Experimentally, Sr(La0.5Ta0.5)O3 (alloy, P21/c) has a static permittivity of 27.1 (ceramic, at 8.4 GHz). PBEsol predicts that Sr$_2$LaTaO$_6$ [R$\bar{3}$] has a static permittivity of 42.3. PBEsol predicts that LiLaSe₂ [P3̄m1] has a static permittivity of 29.4. r2SCAN predicts that RbK₂LaCl₆ [R3] (+4.5% [0001] uniaxial strain, lateral dimensions fixed) has a static permittivity of 5.4. r2SCAN predicts that Mg2Zn4Se5Te [P3] has a static permittivity of 8.7. PBEsol gives Cs$_2$MgPbSeS$_3$ [Cm] (remark: doubtful) a static permittivity of 8.9. PBEsol predicts that HfTiSnO$_6$ [P312] (under 3 GPa) has a static permittivity of 31.8. PBEsol gives BeCdSn2P4 [I-4] (remark: doubtful) a static permittivity of 14.5. In experiments on LiZnAs (zincblende, F-43m) at ambient pressure, the static permittivity is 10. PBEsol gives half-Heusler LiZnAs [F$\bar{4}$3m] (under 3 GPa) (remark: doubtful) a static permittivity of 16.4. r2SCAN predicts that Cs$_2$KRbAu$_2$P$_2$ [Pm] (remark: doubtful) has a static permittivity of 14.1. PBEsol predicts that RbNaCdO2 [C2/m] (remark: doubtful) has a static permittivity of 11.0. r2SCAN predicts that ilmenite-type ZnSnO3 [R-3] (+3% biaxial strain in the (0001) plane) has a static permittivity of 16.2. PBEsol predicts that Rb$_2$InBiBrCl$_5$ [P1] has a static permittivity of 15.5. PBEsol predicts that Rb$_3$NbSeTe$_3$ [R3m] (remark: doubtful) has a static permittivity of 9.2. PBEsol gives Na$_2$CdSiS$_3$Te [Cm] a static permittivity of 9.1. PBEsol gives Rb$_2$AgRhF$_6$ [Fm$\bar{3}$m] (remark: doubtful) a static permittivity of 8.9. PBEsol gives Li2MgHfSe4 [P2/m] (remark: doubtful) a static permittivity of 34.2. PBEsol predicts that LaSe2 [C2/m] has a static permittivity of 20.3. r2SCAN predicts that Mg$_2$CdZnTe$_4$ [Pmm2] has a static permittivity of 8.9. r2SCAN predicts that RbKBaSrI$_6$ [R3] has a static permittivity of 5.8. r²SCAN+D4 predicts that AlInO$_2$ [I4mm] (uniaxial strain ε = -2% along [110]) has a static permittivity of 9.0. PBEsol predicts that BeCd$_3$Se$_2$Te$_2$ [Cmm2] (remark: doubtful) has a static permittivity of 11.3. r2SCAN gives MgCd$_2$Te$_3$ [Cmc2$_1$] (uniaxial strain ε = -2.25% along [001]) a static permittivity of 9.1. PBEsol predicts that NaSnAs [P3m1] (remark: doubtful) has a static permittivity of 18.8. r2SCAN predicts that Cs$_2$AgRhCl$_6$ [Fm$\bar{3}$m] (remark: doubtful) has a static permittivity of 7.8.